Calculated properties

* MgZnO2 (Pmc2₁) with 6.25% Hf substitution for Zn (1.3×10²¹ cm⁻³), ordered alloy, neutral dopants in a periodic supercell, undoped r2SCAN lattice parameters, without SOC: HSE06 on r2SCAN geometries (remark: not checked against measurements) centroid of the Hf d resonance in the conduction band with respect to the VBM 7.44 eV, E_min − E_VBM for the Hf d level in the conduction band 7.00 eV, top of the Hf-derived d level resonant in the conduction band, referenced to Ev 8.06 eV, Hf d-level occupancy (level in the CB) 0.0 %, proportion of the hafnium d level in the conduction band residing on hafnium 46 %